Calculated properties

When HgSbSe$_{2}$ [R$\bar{3}$m] is calculated with DFT-PBEsol, the electronic DOS in a window of about ±0.2 eV centered on the Fermi energy is 0.478 states/eV per atom and the mean magnitude of the group velocity on the Fermi surface is 7.384 10⁵ m/s.
When HfNb$_{3}$O$_{8}$ [Pmm2] is calculated with CHGNet 0.3.0 (machine-learned potential), the lowest optical phonon frequency at Γ (imaginary shown as negative) is -57.88 cm-1.
We ran optB88-vdW on MoP$_{2}$Zr [Imm2] (under uniaxial strain of +1.5% in the [001] direction, other dimensions fixed) and found that its electronic DOS in a window of about ±0.2 eV centered on the Fermi energy is 0.326 states/eV per atom, its strain energy is 2.915 meV atom⁻¹ and its uniaxial stress (+ tensile, − compressive) is 3.490 GPa.
We ran r²SCAN+rVV10 on Nb2Mo2SSe7 [P3m1] and found that its electronic DOS in a window of about ±0.4 eV centered on the Fermi energy is 0.365 states/eV per atom.
When NbS$_{8}$Ti$_{2}$V [Pmmm] is calculated with DFT-PBE, the net spin moment is 0.07 μ_B/atom.
When Si$_{3}$Sn [Fmm2] is calculated with optB88-vdW, the formation energy per atom is 0.21 eV atom⁻¹.
When MoN$_{4}$Zn$_{3}$ [Pm] is calculated with DFT-r2SCAN, the D$_{calc}$ is 5.808 g/cm3 and the mean nearest-neighbour distance is 1.883 Å.
We ran DFT-PBEsol on AgH$_{8}$Li$_{2}$N$_{4}$Na [C2] (+3.6% strain applied along the [001] axis) (remark: doubtful) and found that its b is 10.04 Å.